Q: What does BEEF-vdW give for ScNb2Si2 [P4/mbm] (remark: doubtful: it includes the strain energy of another functional's geometry)?
A: The formation energy is -0.7 eV per atom.

Task: estimate the DFT-r2SCAN result for intermetallic ScIrCoSn (110) [F-43m, cubic] (4.4 Å film).
Answer: work function Φ 3.6 eV

Task: estimate the DFT-r2SCAN result for Ce substituting for Pu in Na3PuO4 [Fmmm] (1 in 4) (remark: doubtful: it includes the strain energy of another functional's geometry).
Answer: substitution energy -0.3 eV

Task: estimate the DFT-PBEsol result for Fe(Mn) in intermetallic MgMnSn4 [Fmmm, orthorhombic] (1 in 4).
Answer: DOS within ~0.4 eV of EF 0.503 states/eV per atom, spin polarisation of the electronic states near the Fermi level -8.17 %, total magnetic moment per cell 0.428 Bohr magnetons and largest single-site spin moment (m_max) 1.635 Bohr magnetons

Q: What does DFT-HSE06 give for Al substituting for Zn in Be2ZnTe3 [Cc] (1 in 6)?
A: The calculated maximum gap around the Fermi energy is 2.487 eV and the calculated electronic gap between occupied and empty levels is 0.000 eV.

Q: What does DFT (LDA) give for intermetallic WPt3Cu2 (101) [P4/mmm, tetragonal] (8.0 Å film)?
A: The work function Φ is 5.3 eV.

Q: What does PET-OMat-S (machine-learned potential) give for intermetallic Ta8Zn (110) [I4/mmm, tetragonal] (13.6 Å film)?
A: The specific surface energy is 2.5 J m⁻².

Q: What does PET-OMAD-S (machine-learned potential) give for intermetallic Zr5Rh4Cu [P4/mmm, tetragonal]?
A: The VRH shear modulus G is 28.00 GPa, the Young's modulus E in the Hill approximation is 79.17 GPa, the C11 is 175.0 GPa, the C12 is 153.8 GPa, the C13 is 135.3 GPa and the C33 is 182.4 GPa.

Task: estimate the DFT (LDA) result for intermetallic RbMgBi (100) [P4/nmm, tetragonal] (9.9 Å film) (remark: doubtful: it includes the strain energy of another functional's geometry).
Answer: specific surface energy 0.4 J m⁻²

Task: estimate the HISS result for intermetallic HfTi6Sn4 (10-11) [R-3m, rhombohedral] (14.3 Å film).
Answer: work function Φ 3.8 eV

Q: What does DFT-PBEsol give for neutral Y(Sn) (site 2 of 2) in intermetallic Y8InSn5 [I-4, tetragonal] (28-atom cell)?
A: The DOS within ~0.4 eV of EF is 0.806 states/eV per atom.

Task: estimate the DFT-HSE06 result for the (11-20) surface of In2TeSe [R-3m] (4.2 Å film) (remark: doubtful: it includes the strain energy of another functional's geometry).
Answer: specific surface energy 0.2 J m⁻²